Calculated properties

Task: estimate the transition-state theory on optB88-vdW//r²SCAN+rVV10 result for (ethylcyclopentadienyl)(pyrrolyl)ruthenium adsorbed on a-SiO₂ slab with 4.1 surface OH per nm² (1.45 nm² surface unit cell) (remark: not checked against measurements; one patch of a glass that a learned potential made; the slab has a lower form).
Answer: Arrhenius activation energy E_a,des for desorption of the intact molecule, T = 250 °C 1.67 eV, decadic logarithm of the molecular desorption rate constant in s⁻¹ at 150 °C -1.1, decadic logarithm of the molecular desorption rate constant in s⁻¹ at 250 °C 2.7, decadic logarithm of the molecular desorption rate constant in s⁻¹ at 350 °C 5.3 and decadic logarithm of the molecular desorption rate constant in s⁻¹ at 450 °C 7.1

Task: estimate the r²SCAN+rVV10 result for Pt/1H-MoS₂ free-standing monolayer with a four-S vacancy cluster made of two adjacent empty columns (one Pt atom) (TS for passing through the sheet).
Answer: vertical distance from the sheet midplane 0.21 Å, Bader effective charge of Pt, positive for electron loss -0.78 e, Hirshfeld-partitioned spin magnetization on Pt 0.00 μB, net spin moment 0 μB, nearest-neighbour Pt–Mo distance 2.32 Å and energy penalty for distorting the sheet 3.05 eV

Q: What does BEEF-vdW on rescaled rev-vdW-DF2 geometries give for a single W-for-Si substitution 5.0 Å under the mixed Ni–Si termination of NiSi(010) (lattice parameters b < a < c) (remark: the same calculation in rev-vdW-DF2 missed its lab check on pure metals)?
A: The E_sub (W replacing Si, solid W and Si as references) is 3.15 eV.

Q: What does r²SCAN+rVV10 give for an unsupported (011) nanosheet comprising 8 cationic layers of orthorhombic Pca21-Hf₀.₅Zr₀.₅O₂ (1 × (H⁺ attached to the negative side, F⁻ to the positive side) per 37 Å² cell, Hf and Zr occupying alternate planes, polar along c) (remark: not checked against measurements)?
A: The layer-averaged bond length for cation layer 7 (layer 1 at the positive polar face) is 2.146 Å and the layer-averaged bond length for cation layer 8 (layer 1 at the positive polar face) is 2.087 Å.

Task: estimate the r²SCAN on HSE06 geometries result for the Va_{Zn}–Hf_{In} complex in indium gallium zinc oxide (InGaZnO₄) (P2/m) (Ga and Zn ordered in rows, charge 0, spin 1/2, on the In site with 6 O at a mean 2.19 Å, about C1 symmetry, nucleus: In with 6 O at 2.11 to 2.24 Å, 4.75 Å from the atom with the most spin) (remark: this charge is never the stable one; the sign means little, as η is near 1).
Answer: C_Q(¹¹⁵In) 166 MHz

Q: What does r²SCAN ΔSCF on r²SCAN+rVV10 geometries give for a surface Ti atom (bonded to 5 N, and to Si of the adsorbate; 0.1 Å below the adsorbate-free surface's top heavy atom) beside reacted SiCl4 (split into Cl3Si (on Ti) and Cl (on Ti)) on pristine TiN (100) facet (coverage = 0.86/nm2) (remark: its lab check passed, but had no case like this; other products may be lower)?
A: The XPS chemical shift of Ti 2p3/2 from the substrate component is 0.04 eV, the Ti 2p3/2 XPS shift due to initial-state effects, measured from the substrate's own peak is 0.02 eV and the final-state term of ΔE_B(Ti 2p3/2) relative to the substrate peak is 0.02 eV.

Task: estimate the r2SCAN result for Re_{Si} in beta-trisilicon tetranitride (N↑ − N↓ equivalent to 1 μB at q = -4 and 2 μB at q = -5, higher-lying local minimum at q = -5) (remark: one charge is never the lowest (negative U); an unsure charge correction; one charge would lose its carrier to a band; such values missed their lab check).
Answer: E(q = -4, R_eq of q = -5) − E(q = -4, R_eq of q = -4) 0.88 eV, Huang–Rhys factor on the q = -4 potential energy surface, starting from the q = -5 structure 29, energy of the effective phonon mode at charge -4, 1D configuration coordinate for the -4/-5 transition 24 meV, E(q = -5, R_eq of q = -4) − E(q = -5, R_eq of q = -5) 1.13 eV, Huang–Rhys factor on the q = -5 potential energy surface, starting from the q = -4 structure 34 and energy of the effective phonon mode at charge -5, 1D configuration coordinate for the -4/-5 transition 29 meV

Task: estimate the r²SCAN on r²SCAN+rVV10 geometries result for a C atom (in C6H15HfN2; bonded to 3 H and C; C-C 1.51 Å) of the adsorbed product of the step O-Hf(NEtMe)3* → O-Hf(NEtMe)(NMeCHMe)* + HNEtMe (earlier: Hf(NEtMe)4 binds at O-H and loses NEtMe as HNEtMe) on hydroxylated (1̄11) surface of monoclinic HfO₂ with 2.3 terminal and 2.3 bridging OH groups per nm² (coverage = 0.76/nm2) (remark: the product may have lower forms).
Answer: net Bader charge of the carbon atom in the ground state 0.04 e, Q_Bader of C (final state, incl. core-hole charge) -1.09 e and increase in the adsorbate's Bader electron population with the core hole (an overestimate of the charge transfer) 0.18